Q: What does r2SCAN+rVV10 with HSE06 band edges give for orthorhombic Cu3Sn(100) deposited on rhombohedral InBO3(10-11) (remark: this method failed a lab check: a barrier's change between two metals on one substrate)?
A: The electron barrier is 1.40 eV and the hole barrier is 3.36 eV.

Q: What does r2SCAN+rVV10 with HSE06 band edges give for B2 VTc(110) deposited on hexagonal WSe2(0001) (remark: this method failed a lab check: a barrier's change between two metals on one substrate)?
A: The electron barrier is 0.510 eV and the hole barrier is 0.905 eV.

Task: estimate the r2SCAN+rVV10 with HSE06 band edges result for Pm-3m ScPt3(110) on I-42d ZnSnAs2(110) (remark: this method failed a lab check: a barrier's change between two metals on one substrate).
Answer: electron barrier 0.225 eV and hole barrier 0.418 eV

Task: estimate the r2SCAN+rVV10 with HSE06 band edges result for rhombohedral As(0001) deposited on trigonal MgBr2(0001) (remark: this method failed a lab check: a barrier's change between two metals on one substrate).
Answer: electron barrier 1.94 eV and hole barrier 3.52 eV

Task: estimate the r2SCAN+rVV10 with HSE06 band edges result for the BaWO4(001)–Pt(001) interface.
Answer: electron barrier 2.67 eV

Task: estimate the r2SCAN+rVV10 with HSE06 band edges result for fcc Ag(110) deposited on trigonal SrZn2P2(0001), fit 3 (remark: this method failed a lab check: a barrier's change between two metals on one substrate).
Answer: electron barrier 0.604 eV and hole barrier 0.842 eV

Task: estimate the r2SCAN+rVV10 with HSE06 band edges result for hexagonal Nb2AlC(0001) deposited on orthorhombic SrBi2Ta2O9(110) (remark: this method failed a lab check: a barrier's change between two metals on one substrate).
Answer: electron barrier 0.356 eV and hole barrier 3.38 eV

Q: What does r2SCAN+rVV10 with HSE06 band edges give for P63/mmc Nd(0001) on P21/c Ag2SiS3(10-1) (remark: this method failed a lab check: a barrier's change between two metals on one substrate; 4f levels left out)?
A: The electron barrier is 0.654 eV and the hole barrier is 1.85 eV.

Q: What does r2SCAN+rVV10 with HSE06 band edges give for fcc Ag(110) deposited on tetragonal RbN3(100), fit 3 (remark: this method failed a lab check: a barrier's change between two metals on one substrate)?
A: The electron barrier is 2.50 eV and the hole barrier is 3.06 eV.

Task: estimate the r2SCAN+rVV10 with HSE06 band edges result for the single-layer SnSe2/Ta(110) interface (remark: the sheet didn't stay whole; this method failed a lab check: a barrier's change between two contacts, against spectra).
Answer: electron barrier 0.625 eV and hole barrier 0.810 eV

Task: estimate the r2SCAN+rVV10 with HSE06 band edges result for hexagonal LiPd(10-10) deposited on orthorhombic Ba2ZnAs2(010), fit 3 (remark: this method failed a lab check: a barrier's change between two metals on one substrate).
Answer: electron barrier 0.376 eV and hole barrier 0.740 eV

Q: What does r2SCAN+rVV10 with HSE06 band edges give for Fm-3m TiN(100) on P-3m1 La2O2Se(0001) (remark: this method failed a lab check: a barrier's change between two metals on one substrate)?
A: The electron barrier is 0.624 eV and the hole barrier is 2.64 eV.

Q: What does r2SCAN+rVV10 with HSE06 band edges give for the LaScO3(001)–Au(111) interface?
A: The electron barrier is 3.32 eV.

Q: What does r2SCAN+rVV10 with HSE06 band edges give for Sb(0001) on MgF2(100) (rutile structure)?
A: The electron barrier is 2.49 eV.

Task: estimate the r2SCAN+rVV10 with HSE06 band edges result for the Mg-terminated KMgF3(001)–CuAu(101) interface.
Answer: electron barrier 4.84 eV

Task: estimate the r2SCAN+rVV10 with HSE06 band edges result for C40 NbGe2(10-11) deposited on tetragonal ZrO2(001) (remark: this method failed a lab check: a barrier's change between two metals on one substrate).
Answer: electron barrier 1.49 eV and hole barrier 4.20 eV

Task: estimate the r2SCAN with hybrid band edges result for the a-Al0.6Si0.4N1.13/4H-SiC heterojunction (remark: a learned potential made the glass; this method failed a lab check: barrier for electrons).
Answer: electron barrier 0.907 eV

Task: estimate the r2SCAN+rVV10 with HSE06 band edges result for Pm-3m Ti3AlN(110) on R3m BaTiO3(11-20) (remark: this method failed a lab check: a barrier's change between two metals on one substrate).
Answer: electron barrier 0.288 eV and hole barrier 3.38 eV

Task: estimate the r2SCAN+rVV10 with HSE06 band edges result for monoclinic TaTe2(20-1) deposited on tetragonal SnO2(100) (remark: this method failed a lab check: a barrier's change between two metals on one substrate).
Answer: electron barrier -0.234 eV and hole barrier 3.09 eV

Task: estimate the r2SCAN+rVV10 with HSE06 band edges result for the CdF2(110)–Pt(111) interface.
Answer: electron barrier 1.77 eV

Q: What does r2SCAN+rVV10 with HSE06 band edges give for cubic NiAl(110) deposited on trigonal BaMg2P2(10-11) (remark: this method failed a lab check: a barrier's change between two metals on one substrate)?
A: The electron barrier is 0.307 eV and the hole barrier is 1.45 eV.

Task: estimate the r2SCAN+rVV10 with HSE06 band edges result for monolayer ZrS3 on VN(100) (remark: this method failed a lab check: a barrier's change between two contacts, against spectra).
Answer: electron barrier 0.0157 eV and hole barrier 2.01 eV

Q: What does r2SCAN+rVV10 with HSE06 band edges give for hexagonal Ti(10-10) deposited on tetragonal BaTe2(100) (remark: this method failed a lab check: a barrier's change between two metals on one substrate)?
A: The electron barrier is 0.648 eV and the hole barrier is 0.431 eV.

Q: What does r2SCAN+rVV10 with HSE06 band edges give for cubic ScS(100) deposited on SiO2(001) (I-42d), fit 2 (remark: this method failed a lab check: a barrier's change between two metals on one substrate)?
A: The electron barrier is 2.64 eV and the hole barrier is 5.19 eV.

Q: What does r2SCAN+rVV10 with HSE06 band edges give for Pm-3m NiAl(110) on Fd-3m Lu2Ti2O7(110) (remark: this method failed a lab check: a barrier's change between two metals on one substrate)?
A: The electron barrier is 0.587 eV and the hole barrier is 3.69 eV.

Task: estimate the r2SCAN+rVV10 with HSE06 band edges result for the single-layer MoSe2/Os(0001) interface (remark: this method failed a lab check: a barrier's change between two contacts, against spectra).
Answer: electron barrier 0.840 eV and hole barrier 0.965 eV

Task: estimate the r2SCAN+rVV10 with HSE06 band edges result for the single-layer GaTe/Os(0001) interface (remark: this method failed a lab check: a barrier's change between two contacts, against spectra).
Answer: electron barrier 0.794 eV and hole barrier 1.33 eV

Q: What does r2SCAN+rVV10 with HSE06 band edges give for monolayer SnS2 on ZrN(100) (remark: the sheet didn't stay whole; this method failed a lab check: a barrier's change between two contacts, against spectra)?
A: The electron barrier is 0.151 eV and the hole barrier is 2.31 eV.

Q: What does r2SCAN+rVV10 with HSE06 band edges give for rhombohedral PdCoO2(01-12) deposited on cubic CaO(100), fit 2 (remark: this method failed a lab check: a barrier's change between two metals on one substrate)?
A: The electron barrier is 3.60 eV and the hole barrier is 1.72 eV.

Task: estimate the r2SCAN+rVV10 with HSE06 band edges result for hexagonal V2AlC(0001) deposited on tetragonal Cu2CdSiTe4(001) (remark: this method failed a lab check: a barrier's change between two metals on one substrate).
Answer: electron barrier 0.863 eV and hole barrier 0.276 eV

Task: estimate the r2SCAN with HSE06 band edges result for a Hf5Ge3 contact to Ge(110).
Answer: electron barrier 0.483 eV and hole barrier 0.170 eV

Q: What does r2SCAN with HSE06 band edges give for a NiGe contact to ZnS(001) (remark: this method failed a lab check: a barrier's change between two contacts on one III–V crystal; this method failed a lab check: a barrier's change between two nitrides or other such compounds on Si or Ge)?
A: The electron barrier is 1.56 eV and the hole barrier is 1.80 eV.